{"compound": "α-cristobalite SiO2(101) surface with 4.9 single silanol groups/nm²", "system": "reaction O-H* + SiH2Me2 → O-SiHMe2* + H2 (first ligand exchange), calculated in a cell of 1.63 square nanometers", "method": "HSE06-D3(BJ)//r2SCAN+rVV10", "slab ε_LUMO referenced to the vacuum level (after the step, any evolved gas removed) [eV]": -1.24}
{"compound": "H/Si(100)-(2×1) with H-Si-Si-H dimers", "system": "etch step (*Si)2(*SiH)Si• + HBr(g) → (*Si)2(*SiH)SiBr + H(g) (the dangling bond taking Br from HBr), computational cell spanning 1.18 nm² in the surface plane", "method": "r2SCAN+rVV10", "remark": "its k-points omit Γ, so the gap may be too wide", "position of the slab's lowest empty electronic level after the step and loss of any gaseous product (vacuum level set to zero) [eV]": -3.78}
{"compound": "Ge(110) with a monolayer of H (one on each outermost Ge atom)", "system": "etch step (*Ge)(*GeH)Ge(OH)2 + H2O(g) + NH3(g) → (*Ge)Ge(OH)3 + *GeH2 + NH3(g) (H2O breaking the Ge-Ge chain bond, with NH3 as the proton's relay; once the site has reacted with 1 H2O), computational cell spanning 1.36 nm² in the surface plane", "method": "HSE06-D3(BJ)//r2SCAN+rVV10", "remark": "its k-points omit Γ, so the gap may be too wide", "position of the slab's lowest empty electronic level after the step and loss of any gaseous product (vacuum level set to zero) [eV]": -3.00}